Computed values

| Crystal | Symmetry | System | Method | Remark | Result | expt. |
|---|---|---|---|---|---|---|
| orthorhombic chlorine | Cmce | [100] axis strained by +2.25%, remaining dimensions unchanged | DFT (LDA) | - | electron band mass 1.95 m_0 | - |
| orthorhombic YPdAu4 | Cmcm | - | SG4 | - | volume per atom 17.9 A^3/atom | - |
| hexagonal Cu2VGaO4 | P-6m2 | in the unit cell of Cu2AlGaO4 | DFT-r2SCAN | - | net magnetic moment μ 0.25 μ_B/atom | - |
| NaCl-type magnesium telluride | - | uniaxial strain ∥ [001]: +0.5% | mBEEF | - | median of the optical transition energies 4.917 eV; strain energy per atom 0.163 meV per atom; axial stress under uniaxial loading (tensile positive) 0.408 GPa | - |
| Ge3C2 | I-4m2 | at 2 GPa | rev-vdW-DF2 | - | volume per atom 14.1 A^3/atom | - |
| tetragonal FeNi9Cu2 | P4/mmm | uniaxial strain ∥ [001]: -2.4% | DFT-r2SCAN | - | net magnetic moment μ 0.71 μ_B/atom | - |
| monoclinic Mg2Sb2O7 | C2/m | - | DFT-r2SCAN | - | calculated band-gap energy 2.91 eV | - |
| rhombohedral Ca3FeRuO8 | R3m | - | DFT-r2SCAN | - | net magnetic moment μ 0.39 μ_B/atom | - |
| AuAgIn2 | P3m1 | at 3 GPa | TPSS | doubtful | mean magnitude of the group velocity on the Fermi surface 9.661 10⁵ m/s | - |
| tetragonal Mg4Ag3 | I4/mmm | - | DFT-PBEsol | - | formation energy -0.22 eV/atom | - |
| LaAu2Li2 | I4/mmm | +1.6% biaxial strain in the (001) plane, other dimensions held | CHGNet 0.3.0 (machine-learned potential) | doubtful: it relaxed to a cell whose proportions differ from the given one's by over 8% | strain energy per atom 3.569 meV per atom; average in-plane normal stress (+ tensile, − compressive) 1.570 GPa | - |
| hexagonal Mn4SnSb3 | P-6m2 | parallel (FM) spin order | DFT-r2SCAN | - | net magnetic moment μ 1.83 μ_B/atom | - |
| tetragonal AgCu | P4/mmm | [110] axis strained by -2.25%, remaining dimensions unchanged | r2SCAN+D3(BJ) | - | electronic DOS in a window of about ±0.2 eV centered on the Fermi energy 0.272 states/eV per atom; mean magnitude of the group velocity on the Fermi surface 10.54 10⁵ m/s | - |
| wurtzite gallium arsenide | P6_3mc | biaxially strained by +3% in the (11-20) plane | DFT-r2SCAN | - | electron band mass 0.03 m_0 | unstrained GaAs (F-43m): electron mass = 0.07 m_e (300 K) |
| Nb5W4 | I4/mmm | - | DFT-PBEsol | - | electronic DOS in a window of about ±0.2 eV centered on the Fermi energy 0.748 states/eV per atom | - |
| rhombohedral NaSc2NbO6 | R3 | - | DFT-r2SCAN | - | hole effective mass (harmonic mean over directions) 2.523 m_0; median of the optical transition energies 8.106 eV | - |
| monoclinic Pb5HgS6 | C2/m | biaxially strained by -1.6% in the (001) plane | DFT-PBEsol | doubtful | hole effective mass (harmonic mean over directions) 0.195 m_0 | - |
| hexagonal AlCu7 | P-6m2 | - | DFT-PBEsol | - | formation energy -0.10 eV/atom | - |
| PbFBr | - | sheet | DFT-HSE06 | - | calculated band-gap energy 4.06 eV | - |
| trigonal Ta4Nb5 | P-3m1 | - | SG4 | - | calculated band-gap energy 0.00 eV | - |
| monoclinic CaV2Se4 | C2/m | - | DFT-PBEsol | - | largest on-site spin moment 1.816 μ_B | - |
| ScBiO4 | Cmmm | -0.5% biaxial strain in the (010) plane | GW (G₀W₀@HSE06) | - | strong-absorption edge at α = 10 × 10⁴ cm⁻¹ 3.837 eV; R(589 nm) 13.54 %; n(589 nm) 2.165; imaginary refractive index (589 nm) 0.000; n(193 nm) 2.074; imaginary refractive index (193 nm) 0.471 | - |
| cubic Zn4P6N12S | I-43m | uniaxial strain ∥ [111]: -3% | DFT-HSE06 | doubtful | hole effective mass (harmonic mean over directions) 1.878 m_0 | - |
| monoclinic MnIrO4 | P2/m | - | r2SCAN+rVV10 | doubtful | shortest bond length from Mn to its first coordination sphere 1.907 Å; maximum first-shell bond length around manganese 1.939 Å | - |